DFT results

Li3Mn3CrO8 (lithium manganese chromium oxide) in C2/m, #12 / r2SCAN+U / electron effective mass: 2.30 electron masses
C11H18N2Sn in P-1, #2 / r2SCAN+rVV10 / electron effective mass: 5.10 electron masses